Simulation summary

antipolar orthorhombic Pbca HfO<sub>2</sub> with a zirconium cation fraction of 25% (fully relaxed, single Hf<sub>24</sub>Zr<sub>8</sub>O<sub>64</sub> SQS) was studied in GGA-PBEsol (remark: not checked against measurements), where its energy relative to the polar orthorhombic Pca2_1 phase equals -15.3 meV per formula unit.

Within HSE06-D3(BJ)//r2SCAN+rVV10, the reaction O-H* + RuO4 → O-RuO3(OH)* at a full inhibitor layer of acetic acid (bound by AcOH + OH* → C2H3O2* + H2O; 3.4 per nm²), less one molecule per cell, on amorphous SiO<sub>2</sub> film surface with an areal OH density of 4.1/nm² (slab cell with a surface area of 1.45 nm²) (remark: not checked against measurements; its electronic state is in doubt; one patch of a glass that a learned potential made; the slab has a lower form) is found to have a ΔE, separated reactants → adsorbed products of 0.66 eV.

Within HSE06 on r2SCAN geometries, an O atom (bonded to 3 In; to 4 In without the defect; 2.94 Å from the defect) at an O vacancy holding two H (charge +2; as one H on metal and a hydroxyl; the missing O was bonded to 3 In; nearest metals In at 2.1 Å, In at 2.5 Å, Zn at 2.8 Å, In at 2.9 Å and Zn at 3.4 Å) in amorphous oxide with a metal composition of In:Ga:Zn = 4:2:3 (remark: such values missed their lab check; a learned potential made the glass; the sign means little, as η is near 1) is found to have a ¹⁷O quadrupolar coupling constant C_Q of -2.64 MHz.

tetragonal Ru<sub>2</sub>Al<sub>3</sub> [I4/mmm] (Ru excess of 0.2 at.%) was studied in PBEsol + transition-state theory with r2SCAN vibrations (remark: the same calculation in r2SCAN missed its lab check on diffusion in compounds; uses lower magnetic states in which it wasn't relaxed; a lower path may exist), where its activation energy for net-transport (non-tracer) diffusion of Ru in the basal plane at 300 °C equals 1.92 eV, its log10 of the mass-transport (not tracer) diffusion coefficient of Ru in cm²/s at 100 °C in the basal plane equals -30.2, its log10 of the mass-transport (not tracer) diffusion coefficient of Ru in cm²/s at 300 °C in the basal plane equals -21.2 and its log10 of the mass-transport (not tracer) diffusion coefficient of Ru in cm²/s at 400 °C in the basal plane equals -18.7.

Within scalar-relativistic r2SCAN, an isolated He⁰–Xe⁰ atom pair (most stable electronic state found) is found to have an energy of the highest occupied orbital at an internuclear distance of 1.4 Å of -4.42 eV, an energy of the highest occupied orbital at an internuclear distance of 1.5 Å of -5.06 eV, an energy of the highest occupied orbital at an internuclear distance of 1.6 Å of -5.68 eV, an energy of the highest occupied orbital at an internuclear distance of 1.8 Å of -6.71 eV, an energy of the highest occupied orbital at an internuclear distance of 2 Å of -7.44 eV and an energy of the highest occupied orbital at an internuclear distance of 2.2 Å of -7.91 eV.

Within HSE, substitutional zinc adjacent to an interstitial sodium atom in diamond cubic elemental silicon [Fd-3m] (ground-state structure at each charge state q) is found to have a V<sub>rel</sub> (q = -1, E<sub>F</sub> = VBM) of 16.2 Å^3, a relaxation volume ΔV<sub>rel</sub> of the -1 charge state, Fermi energy at the conduction band edge of 19.1 Å^3, a dE_f/dε_∥ ((001) biaxial strain, tension positive, charge state -1, E<sub>F</sub> = E<sub>VBM</sub>) of -125 meV/%, a strain sensitivity of the defect formation energy under [110] uniaxial tensile stress, signed minimum over orientations (q = -1, Fermi level at VBM) of -61 meV/% and a formation energy change per unit tensile strain under [110] uniaxial stress, highest value over orientations, q = -1, E<sub>F</sub> at the valence band maximum of -56 meV/%.

Within r²SCAN, the 18 In atoms in amorphous oxide with a metal composition of In:Ga:Zn = 1:1:2 (defect-free, melt-quenched sample 6) (remark: not checked against measurements; a learned potential made the glass) is found to have an initial-state σ(ΔE<sub>B</sub>) of In 1s across atoms of 0.30 eV, a min. In 1s ΔE<sub>B</sub> (initial state, vs. mean) of -0.52 eV and a highest initial-state In 1s binding energy minus the mean for the same atoms of 0.56 eV.

Within harmonic transition-state theory on optB88-vdW//rev-vdW-DF2, the decomposition of surface-bound CH<sub>3</sub>CH<sub>2</sub>OH to surface-bound CH<sub>3</sub>CH<sub>2</sub>O and H on Mo(110) with 10.7 coadsorbed F atoms per nm² (lateral cell area: 1.12 nm²) (remark: the same calculation in rev-vdW-DF2 missed its lab check on clean surfaces' barriers; the layer has a lower arrangement that the search missed; the barrier may be too high, as the path starts above the reactants' lowest state) is found to have a log10 of the forward rate coefficient in s⁻¹ at 200 °C of 5.7, a log10 of the forward rate coefficient in s⁻¹ at 300 °C of 7.1, a log10 of the forward rate coefficient in s⁻¹ at 400 °C of 8.0 and a lg(k<sub>rev</sub>/s⁻¹) at 300 °C, site-normalised, unit coverages of -2.8.